Calculated properties

r2SCAN meta-GGA predicts that aluminum nitride (AlN) (P63mc) (wurtzite, uniaxial compression along [2-1-10], all other stress components relaxed) (remark: past the first instability in r2SCAN) has a σ_true (compression positive) at compressive strain ε = 28% of 254.9 GPa, a σ_true (compression positive) at compressive strain ε = 29% of 262.6 GPa, a σ_true (compression positive) at compressive strain ε = 29.5% of 255.6 GPa and a σ_true (compression positive) at compressive strain ε = 30% of 242.1 GPa.